{"compound": "tetragonal gallium(III) sulfide (Ga2S3)", "space_group": "#109", "system": "-1% uniaxial strain parallel to [001]", "method": "mBJ", "electron effective mass [electron masses]": 0.43}
{"compound": "trigonal Al3In3P4As2", "space_group": "#156", "system": "under biaxial strain of +2% in the (0001) plane", "method": "PBEsol+D3", "electron effective mass [electron masses]": 0.08}
{"compound": "cubic PbWO4", "space_group": "#198", "system": "lattice parameters set to WSnO4 values", "method": "PBEsol", "electron effective mass [electron masses]": 2.96}
{"compound": "triclinic C18H12P4", "space_group": "#2", "system": "pressurized to 1 GPa", "method": "HLE17", "electron effective mass [electron masses]": 1.14}
{"compound": "BeAg2F4", "space_group": "I-42m", "method": "SCAN", "electron effective mass [electron masses]": 0.57}
{"compound": "triclinic TiSOCl6", "space_group": "#2", "system": "pressurized to 3 GPa", "method": "r2SCAN+D3(BJ)", "electron effective mass [electron masses]": 2.01}
{"compound": "cubic silver tetracyanoborate (AgBC4N4)", "space_group": "#215", "method": "GLLB-SC", "remark": "doubtful: the differences between the cells may be largely numerical noise or rounding", "electron effective mass [electron masses]": 2.55}
{"compound": "cubic Rb2SiH6", "space_group": "#225", "system": "under biaxial strain of -1% in the (111) plane", "method": "PBEsol", "electron effective mass [electron masses]": 0.43}
{"compound": "tetragonal AlIn2YN4", "space_group": "#123", "method": "SCAN", "electron effective mass [electron masses]": 0.09}
{"compound": "rhombohedral CdNiF6", "space_group": "#148", "method": "HSE06", "electron effective mass [electron masses]": 2.91}
{"compound": "MgHF", "space_group": "Pmn21", "method": "PBEsol", "electron effective mass [electron masses]": 0.75}
{"compound": "InAl2B2Sb4P", "space_group": "Imm2", "method": "PBEsol", "remark": "doubtful", "electron effective mass [electron masses]": 0.31}
{"compound": "orthorhombic C2Cl4N3P", "space_group": "#63", "system": "-3% uniaxial strain parallel to [001]", "method": "r2SCAN+D3(BJ)", "remark": "doubtful", "electron effective mass [electron masses]": 3.49}
{"compound": "monoclinic FeSbTe", "space_group": "#14", "system": "uniaxially strained by +2.25% along [100], zero transverse strain", "method": "PBEsol", "remark": "doubtful", "electron effective mass [electron masses]": 1.74}
{"compound": "IrAsTe", "space_group": "Pca21", "system": "-2.25% uniaxial strain along [010]", "method": "PBEsol", "electron effective mass [electron masses]": 0.64}
{"compound": "scheelite-type CaMoO4", "space_group": "I41/a", "method": "r²SCAN", "electron effective mass [electron masses]": 2.72}
{"compound": "hexagonal Bi2Si3O9", "space_group": "#176", "system": "under biaxial strain of -0.75% in the (10-10) plane", "method": "PBEsol", "electron effective mass [electron masses]": 0.85}
{"compound": "trigonal NiPt2Ti3Si3", "space_group": "#156", "method": "WC", "electron effective mass [electron masses]": 1.82}
{"compound": "Cu2SiSe3", "space_group": "P21/c", "system": "-1.5% biaxial strain in the (001) plane", "method": "PBEsol", "electron effective mass [electron masses]": 0.11}
{"compound": "trigonal MoWAs2Br2", "space_group": "#156", "system": "biaxially strained by +2% in the (0001) plane, cell otherwise fixed", "method": "r2SCAN+rVV10", "electron effective mass [electron masses]": 0.60}
{"compound": "h-boron nitride", "system": "+1% uniaxial strain parallel to [1-100]", "method": "r2SCAN+rVV10", "electron effective mass [electron masses]": 0.54}
{"compound": "rhombohedral Mg5Cd2S7", "space_group": "#160", "method": "PBEsol", "electron effective mass [electron masses]": 0.24}
{"compound": "monoclinic GaAl3Se6", "space_group": "#8", "system": "under biaxial strain of +1.5% in the (001) plane", "method": "GLLB-SC", "remark": "doubtful", "electron effective mass [electron masses]": 0.35}
{"compound": "tetragonal Zn2SeO", "space_group": "#115", "method": "r²SCAN", "electron effective mass [electron masses]": 0.13}